First-principles data

[HSE06+D3(BJ)] hexagonal Cu1 Eu4 Pd1 Zn2 (P6̄m2, no. 187): volume = 29.1 Å³ per atom